DFT results

hydroxyl-covered hexagonal La2O3(0001) bearing 10.0 OH groups per square nanometer, surface O atom (bonded to H and 3 La; 0.2 Å below the adsorbate-free surface's top heavy atom) beside reacted SiHCl3 (split into Cl2HSi (on O) and Cl (on La)), coverage 0.83 per nm² by PBEsol ΔSCF on r2SCAN+rVV10 geometries (remark: its lab check passed, but had no case like this; one of several forms of this termination; the surface is metastable, as it has a lower form; other products may be lower; a little less sure, as it converged slowly) -> O 1s BE (vs. E_vac of the adsorbate-free surface, one-point calibration to experiment) 534.10 eV
amorphous SiO2 with 4.1 OH per nm², surface O atom (bonded to Si, and to Mo of the adsorbate; 0.4 Å below the adsorbate-free surface's top heavy atom) beside the adsorbed product of the step O-H* + O-MoCl4* → (O)2MoCl3* + HCl (earlier: MoCl5 binds at O-H and loses Cl as HCl), coverage 0.69 per nm² by r2SCAN ΔSCF on r2SCAN+rVV10 geometries (remark: its lab check passed, but had no case like this; one small patch, and a learned potential made the glass; the surface is metastable, as it has a lower form; the product may have lower forms) -> O 1s BE (vs. E_vac of the adsorbate-free surface, one-point calibration to experiment) 537.99 eV, binding energy offset of the oxygen 1s photoemission peak from the substrate's own peak -0.22 eV, O 1s core-level shift excluding final-state screening, relative to the same line of the substrate 0.80 eV, screening component of the substrate-referenced oxygen 1s binding-energy shift -1.02 eV
hydroxylated monoclinic HfO2(-111), with 2.3 terminal OH and 2.3 bridging OH per nm², surface O atom (bonded to 3 Hf, and to W of the adsorbate; 1.0 Å below the adsorbate-free surface's top heavy atom) beside intact adsorbed W(NtBu)2(NMe2)2, coverage 0.57 per nm² by HSE06 ΔSCF on r2SCAN+rVV10 geometries (remark: its lab check passed, but had no case like this; at best metastable, as a reacted form is lower) -> O 1s BE (vs. E_vac of the adsorbate-free surface, one-point calibration to experiment) 535.21 eV, binding energy offset of the oxygen 1s photoemission peak from the substrate's own peak 0.01 eV
monoclinic ZrO2(-111) hydroxylated to 4.5 bridged OH groups/nm², surface O atom (bonded to H and Zr, and to Al of the adsorbate; 0.4 Å above the adsorbate-free surface's top heavy atom) beside intact adsorbed AlMe2(OiPr), coverage 0.75 per nm² by HSE06 ΔSCF on r2SCAN+rVV10 geometries (remark: its lab check passed, but had no case like this; a bond of the surface opens) -> O 1s BE (vs. E_vac of the adsorbate-free surface, one-point calibration to experiment) 536.92 eV, binding energy offset of the oxygen 1s photoemission peak from the substrate's own peak 2.29 eV
surface-hydroxylated bixbyite-structured In2O3(111) bearing 3.4 bridge-bonded OH per nm², surface O atom (bonded to 2 H and In; donating 2 H bonds to O; 0.7 Å above the adsorbate-free surface's top heavy atom) beside reacted hexafluoroacetylacetone (enol) (split into C5HF6O2 (on In) and H (on O)), coverage 0.56 per nm² by PBEsol ΔSCF on r2SCAN+rVV10 geometries (remark: its lab check passed, but had no case like this; other products may be lower) -> O 1s BE (vs. E_vac of the adsorbate-free surface, one-point calibration to experiment) 537.99 eV, binding energy offset of the oxygen 1s photoemission peak from the substrate's own peak 3.93 eV
hydroxylated β-Ga2O3(010) at a terminal OH coverage of 5.8 nm⁻² and a bridging OH coverage of 5.8 nm⁻², surface O atom (bonded to H and Ga, and to Zr of the adsorbate; 0.2 Å below the adsorbate-free surface's top heavy atom; one of 2 alike) beside the adsorbed product of the step O-H* + ZrCl4 → O-ZrCl3* + HCl, coverage 0.73 per nm² by HSE06 ΔSCF on r2SCAN+rVV10 geometries (remark: its lab check passed, but had no case like this; the product may have lower forms) -> O 1s BE (vs. E_vac of the adsorbate-free surface, one-point calibration to experiment) 537.27 eV, binding energy offset of the oxygen 1s photoemission peak from the substrate's own peak 1.51 eV
(2×1)-reconstructed Si0.5Ge0.5(100) with each dimer atom capped by a single H, O atom (in C9H21O3Ti; bonded to C and Ti; one of 3 alike) of the adsorbed product of the step Si-H* + Ti(OiPr)4 → Si-Ti(OiPr)3* + iPrOH, coverage 0.82 per nm² by HSE06 ΔSCF on r2SCAN+rVV10 geometries (remark: its lab check passed, but had no case like this; one random arrangement of the alloy; the product may have lower forms) -> O 1s BE (vs. E_vac of the adsorbate-free surface, one-point calibration to experiment) 536.03 eV
hydroxylated (0001) surface of wurtzite ZnO with 5.6 bridging OH groups per nm², surface O atom (bonded to H and Zn, and to Al of the adsorbate; donating an H bond to O; 0.6 Å above the adsorbate-free surface's top heavy atom; one of 2 alike) beside reacted AlCl3 (split into AlCl2 (on O and Zn) and Cl (on Zn)), coverage 0.92 per nm² by r2SCAN ΔSCF on r2SCAN+rVV10 geometries (remark: its lab check passed, but had no case like this; the slab has an unscreened polarization field; the slab's own field lowers the top's lines by roughly 0.2 eV against the substrate's; other products may be lower) -> O 1s BE (vs. E_vac of the adsorbate-free surface, one-point calibration to experiment) 534.97 eV, binding energy offset of the oxygen 1s photoemission peak from the substrate's own peak 1.69 eV, O 1s core-level shift excluding final-state screening, relative to the same line of the substrate 0.28 eV
bare MgO(100), surface O atom (bonded to 4 Mg, and to W of the adsorbate; 0.5 Å above the adsorbate-free surface's top heavy atom) beside intact adsorbed W(NtBu)2(NMe2)2, coverage 0.57 per nm² by r2SCAN ΔSCF on r2SCAN+rVV10 geometries (remark: its lab check passed, but had no case like this) -> O 1s BE (vs. E_vac of the adsorbate-free surface, one-point calibration to experiment) 534.29 eV, binding energy offset of the oxygen 1s photoemission peak from the substrate's own peak 0.42 eV, O 1s core-level shift excluding final-state screening, relative to the same line of the substrate 1.13 eV, screening component of the substrate-referenced oxygen 1s binding-energy shift -0.71 eV
(2×1)-reconstructed bare diamond(100) surface with unbuckled dimers, O atom (in C5H7O2; bonded to C, and to C of the surface) of reacted acetylacetone (enol) (split into C5H7O2 (on C) and H (on C)), coverage 0.99 per nm² by r2SCAN ΔSCF on r2SCAN+rVV10 geometries (remark: other products may be lower) -> O 1s BE (vs. E_vac of the adsorbate-free surface, one-point calibration to experiment) 537.93 eV
pristine Mo(110), O atom (bonded to H and C, and to Mo of the surface) of intact adsorbed 2,2,6,6-tetramethyl-3,5-heptanedione (enol), coverage 0.65 per nm² by r2SCAN ΔSCF on r2SCAN+rVV10 geometries (remark: its lab check passed, but had no case like this) -> O 1s BE (vs. E_F, one-point calibration to experiment) 533.59 eV
monoclinic ZrO2(010) between TiN(001) electrodes with 5.5 more O per nm², O atom (bonded to 2 Zr at 1.91 to 2.05 Å with an angle of 139°; 1.6 Å from the defect's centre; 2.6 Å into the monoclinic ZrO2(010) from the electrode's outer plane) at an O vacancy (4.2 Å into the monoclinic ZrO2(010) from the electrode's outer plane) in a stack by PBEsol ΔSCF on r2SCAN geometries (remark: atoms' shifts narrowly missed their lab check; one small model of the interface; the oxide's binding energies are probably too high) -> O 1s core-electron binding energy (CEBE) from the Fermi level, with one-line calibration to experiment 530.62 eV
chlorinated α-Al2O3(0001), with 5.1 terminal Cl and 5.1 bridging OH per nm², surface O atom (bonded to 2 Al, and to Si of the adsorbate; 2.0 Å below the adsorbate-free surface's top heavy atom) beside the adsorbed product of the step O-H* + SiH(NMe2)3 → O-SiH(NMe2)2* + HNMe2, coverage 0.73 per nm² by PBEsol ΔSCF on r2SCAN+rVV10 geometries (remark: its lab check passed, but had no case like this; the product may have lower forms) -> O 1s BE (vs. E_vac of the adsorbate-free surface, one-point calibration to experiment) 539.04 eV, binding energy offset of the oxygen 1s photoemission peak from the substrate's own peak 0.99 eV
bare Si(111), with adatoms and rest atoms (2×2), O atom (bonded to H and C, and to Si of the surface) of intact adsorbed EtOH, coverage 0.65 per nm² by PBEsol ΔSCF on r2SCAN+rVV10 geometries (remark: the real surface's full reconstruction is left out) -> O 1s BE (vs. E_vac of the adsorbate-free surface, one-point calibration to experiment) 539.48 eV
Pt(111)/monoclinic HfO2(010)/Pt(111) stack, O atom (bonded to 3 Hf at 2.03 to 2.16 Å; 0.5 Å from the defect's centre; 3.7 Å into the monoclinic HfO2(010) from the electrode's outer plane) at an O vacancy (4.1 Å into the monoclinic HfO2(010) from the electrode's outer plane) in a stack by r2SCAN ΔSCF (remark: atoms' shifts narrowly missed their lab check; one small model of the interface; atoms move off their sites; the defect has rebonded away from its first site; the oxide's binding energies are probably too high) -> O 1s core-electron binding energy (CEBE) from the Fermi level, with one-line calibration to experiment 530.31 eV
clean anatase TiO2(101), surface O atom (bonded to 2 Ti, and to O of the adsorbate; 0.1 Å above the adsorbate-free surface's top heavy atom) beside adsorbed atomic O, coverage 0.86 per nm² by PBEsol ΔSCF on r2SCAN+rVV10 geometries -> O 1s BE (vs. E_vac of the adsorbate-free surface, one-point calibration to experiment) 538.20 eV, binding energy offset of the oxygen 1s photoemission peak from the substrate's own peak 2.53 eV
(111)-oriented CoSi2 with a bare surface ending in the atomic planes Si, Co, Si, O atom (bonded to W, and to Si of the surface) of intact adsorbed WOCl4, coverage 0.91 per nm² by r2SCAN ΔSCF on r2SCAN+rVV10 geometries (remark: its lab check passed, but had no case like this; partly dissociated, with a bond stretched by over 18%; at best metastable, as a reacted form is lower) -> O 1s BE (vs. E_F, one-point calibration to experiment) 530.86 eV
β-Si3N4(0001) surface with 6.0 NH2 and 6.0 NH groups per nm², O atom (in C2CoNO3; bonded to C; one of 2 alike) of the adsorbed product of the step Co(CO)3(NO) → Co(CO)2(NO)* + CO, coverage 0.67 per nm² by r2SCAN ΔSCF on r2SCAN+rVV10 geometries (remark: its lab check passed, but had no case like this; the product may have lower forms; less sure, as electrons probably drifted into a level that the hole pulls down) -> O 1s BE (vs. E_vac of the adsorbate-free surface, one-point calibration to experiment) 537.29 eV
OH-terminated amorphous Ta2O5 (4.7 OH nm⁻²), surface O atom (bonded to 2 Ta; 2.0 Å below the adsorbate-free surface's top heavy atom) beside the adsorbed product of the step O-H* + O-AlMe2* → (O)2AlMe* + CH4 (earlier: AlMe3 monomer binds at O-H and loses Me as CH4), coverage 0.79 per nm² by HSE06 ΔSCF on r2SCAN+rVV10 geometries (remark: its lab check passed, but had no case like this; one small patch, and a learned potential made the glass; the surface is metastable, as it has a lower form; the product may have lower forms) -> O 1s BE (vs. E_vac of the adsorbate-free surface, one-point calibration to experiment) 534.93 eV, binding energy offset of the oxygen 1s photoemission peak from the substrate's own peak -0.38 eV
metal-insulator-metal stack (amorphous SiO2, Mo(110) electrodes, O excess of 1.8 atoms/nm²), O atom (bonded to 1 Si at 1.61 Å and 1 Ti at 1.89 Å with an angle of 99°; bonded to the added Ti; 3.3 Å into the amorphous SiO2 from the electrode's outer plane) at Ti on Si's site (2.5 Å into the amorphous SiO2 from the electrode's outer plane) in a stack by r2SCAN ΔSCF (remark: atoms' shifts narrowly missed their lab check; one small model of the interface; the stack has a lower, rebuilt form; includes a wider rearrangement of the stack; a final state screened by an electron from the metal, up to 1 eV under the poorly screened one; the oxide's binding energies are probably too high) -> O 1s core-electron binding energy (CEBE) from the Fermi level, with one-line calibration to experiment 530.49 eV
pristine Pt(111), O atom (in C12H9Co2O6; bonded to C; O-C 1.14 Å; one of 2 alike) of reacted dicobalt hexacarbonyl tert-butylacetylene (split into C12H9Co2O6 (on Pt) and H (on Pt)), coverage 0.94 per nm² by PBEsol ΔSCF on r2SCAN+rVV10 geometries (remark: its lab check passed, but had no case like this; other products may be lower; a charge-transfer final state, so the main line may lie higher) -> O 1s BE (vs. E_F, one-point calibration to experiment) 532.51 eV
AlN(10-10), with one OH on each top Al and one H on each top N, surface O atom (bonded to H and Al, and to Al of the adsorbate; donating an H bond to O; level with the adsorbate-free surface's top heavy atom) beside intact adsorbed AlMe2Cl, coverage 1.08 per nm² by r2SCAN ΔSCF on r2SCAN+rVV10 geometries (remark: its lab check passed, but had no case like this; the surface is metastable, as it has a lower form) -> O 1s BE (vs. E_vac of the adsorbate-free surface, one-point calibration to experiment) 537.20 eV